Task: estimate the B2GP-PLYP-D3(BJ)//ωB97X-D3(BJ) result for the gas-phase dissociative ionization e⁻ + Ru(allyl)I(CO)2 → Ru(allyl)(CO)2 + I⁺ + 2 e⁻ (remark: not checked against measurements; includes a large, rough spin-orbit shift).
Answer: thermochemical onset at 0 K 12.56 eV